DFT results

DFT (r2SCAN) run on Ir1 N1 Te1 in P2_1/c, No. 14 finished: density = 11.86 g/cm³, lattice constant a = 5.805 Å, lattice constant b = 5.680 Å, lattice constant c = 5.805 Å, β of the conventional cell = 102.3 °, mean distance from the N site to its 4 nearest neighbours = 2.178 Å